Cd₂OTe (I4̄2d), 300 K by r2SCAN => median MFP of heat-carrying phonons 47 nm, κ-weighted median phonon speed 1.5 km/s, median relaxation time of heat-carrying phonons 28 ps
enargite-type Cu₃PS₄, 300 K by r2SCAN => median MFP of heat-carrying phonons 130 nm, κ-weighted median phonon speed 2.7 km/s, median relaxation time of heat-carrying phonons 37 ps
Al₂MoO₆ (P4₂/mnm), 600 K by r2SCAN => median MFP of heat-carrying phonons 10 nm, κ-weighted median phonon speed 4.4 km/s, median relaxation time of heat-carrying phonons 1.9 ps
AgSc₅S₈ (F4̄3m), 600 K by r2SCAN => median MFP of heat-carrying phonons 24 nm, κ-weighted median phonon speed 2.4 km/s, median relaxation time of heat-carrying phonons 9.3 ps
SbAs₂P (Pm), 600 K by r²SCAN+rVV10 => median MFP of heat-carrying phonons 12 nm, κ-weighted median phonon speed 1.8 km/s, median relaxation time of heat-carrying phonons 6.2 ps
Fe₂P₂O₇ (P2₁/c), 300 K by r²SCAN+U => median MFP of heat-carrying phonons 3.3 nm, κ-weighted median phonon speed 2.8 km/s, median relaxation time of heat-carrying phonons 1.3 ps
Zn₂CoO₄ (P4₁22), 600 K by r²SCAN+U => median MFP of heat-carrying phonons 68 nm, κ-weighted median phonon speed 3.4 km/s, median relaxation time of heat-carrying phonons 15 ps
AgPdO(PO₄) (P1̄), 300 K by r2SCAN => median MFP of heat-carrying phonons 5.4 nm, κ-weighted median phonon speed 2.1 km/s, median relaxation time of heat-carrying phonons 2.7 ps
WMo₃Te₄S₄ (P6̄m2), 300 K by r²SCAN+rVV10 => median MFP of heat-carrying phonons 170 nm, κ-weighted median phonon speed 2.7 km/s, median relaxation time of heat-carrying phonons 45 ps
Sr₂ZnN₂ (I4/mmm), 300 K by r2SCAN => median MFP of heat-carrying phonons 23 nm, κ-weighted median phonon speed 2.5 km/s, median relaxation time of heat-carrying phonons 9.8 ps
TlPd₃O₄ (Fm3̄m), 300 K by r2SCAN => median MFP of heat-carrying phonons 27 nm, κ-weighted median phonon speed 1.9 km/s, median relaxation time of heat-carrying phonons 17 ps
MgInCrO4 (P4122), at 600 K by r²SCAN+U => median MFP of heat-carrying phonons 120 nm, κ-weighted median phonon speed 3.5 km/s, median relaxation time of heat-carrying phonons 25 ps
CoIn2O4 (Fd-3m), at 300 K by r²SCAN+U => median MFP of heat-carrying phonons 220 nm, κ-weighted median phonon speed 3.0 km/s, median relaxation time of heat-carrying phonons 56 ps
MgZn₂Te₃ (Cc), 300 K by r²SCAN+rVV10 => median MFP of heat-carrying phonons 360 nm, κ-weighted median phonon speed 2.0 km/s, median relaxation time of heat-carrying phonons 190 ps
CaIr(BO3)2 (R-3), at 300 K by r2SCAN => median MFP of heat-carrying phonons 47 nm, κ-weighted median phonon speed 3.3 km/s, median relaxation time of heat-carrying phonons 12 ps
C49 TiSi₂, 300 K by r2SCAN => median MFP of heat-carrying phonons 36 nm, κ-weighted median phonon speed 3.9 km/s, median relaxation time of heat-carrying phonons 9.4 ps
PdS₂ (C2/m), 600 K by r²SCAN+rVV10 => median MFP of heat-carrying phonons 18 nm, κ-weighted median phonon speed 2.6 km/s, median relaxation time of heat-carrying phonons 5.6 ps
Cs₂NiP₂S₆ (P2₁/c), 300 K by r²SCAN+rVV10 => median MFP of heat-carrying phonons 14 nm, κ-weighted median phonon speed 1.7 km/s, median relaxation time of heat-carrying phonons 8.3 ps
La5Mo2O12 (P1), at 300 K by r²SCAN+U => median MFP of heat-carrying phonons 45 nm, κ-weighted median phonon speed 2.8 km/s, median relaxation time of heat-carrying phonons 13 ps
Mg2MnF6 (P-31m), at 600 K by r²SCAN+U => median MFP of heat-carrying phonons 8.7 nm, κ-weighted median phonon speed 3.0 km/s, median relaxation time of heat-carrying phonons 2.5 ps
WMo₃Se₈ (P6̄m2), 300 K by r²SCAN+rVV10 => median MFP of heat-carrying phonons 130 nm, κ-weighted median phonon speed 2.7 km/s, median relaxation time of heat-carrying phonons 38 ps
Zn2AlCr3Se8 (R-3m), at 300 K by r2SCAN => median MFP of heat-carrying phonons 110 nm, κ-weighted median phonon speed 2.6 km/s, median relaxation time of heat-carrying phonons 34 ps
Ca3NiTiO6 (R-3c), at 300 K by r²SCAN+U => median MFP of heat-carrying phonons 11 nm, κ-weighted median phonon speed 3.7 km/s, median relaxation time of heat-carrying phonons 3.1 ps
Ba₂CrN₃ (P1̄), 300 K by r2SCAN => median MFP of heat-carrying phonons 44 nm, κ-weighted median phonon speed 2.5 km/s, median relaxation time of heat-carrying phonons 15 ps